DFT results

With r²SCAN+U, we obtain for Ag2FeAlO4 (P-3m1) (at 600 K) a lattice thermal conductivity (a) of 11 W/(m K), a lattice thermal conductivity (b) of 11 W/(m K) and a lattice thermal conductivity (c) of 11 W/(m K).